According to r²SCAN+rVV10 with HSE06 band edges, the P-3m1 MgI2(0001)/R-3m KPrS2(0001) heterojunction (remark: 4f levels left out) has a valence offset (film less substrate) of -3.48 eV and a conduction offset (film less substrate) of -2.42 eV. At the r²SCAN+rVV10 with HSE06 band edges level, the F-43m BeSe(110)/I4_1/a BaWO4(101) heterojunction, coincidence cell 3 shows a valence offset (film less substrate) of 2.52 eV and a conduction offset (film less substrate) of -0.362 eV. At the r²SCAN+rVV10 with HSE06 band edges level, the Pm-3m KTaO3(110)/Fd-3m Ge(110) heterojunction shows a valence offset (film less substrate) of -3.83 eV and a conduction offset (film less substrate) of -1.08 eV. According to r²SCAN+rVV10 with HSE06 band edges, P-3m1 CaMg2Bi2(10-11) on Fm-3m BaS(100) has a valence offset (film less substrate) of 3.04 eV and a conduction offset (film less substrate) of 0.546 eV.